{"compound": "TaUK₂O₆", "space_group": "Fm-3m, No. 225", "method": "r2SCAN+U", "energy above hull (E_hull) [meV/atom]": 10, "mass density [g cm⁻³]": 6.88}